{"compound": "ScInNb2O8", "space_group": "P2", "method": "r2SCAN0", "remark": "doubtful: it includes the strain energy of another functional's geometry", "energy of mixing from InNbO4 and ScNbO4 in the P2/c structure [meV/atom]": 3.120}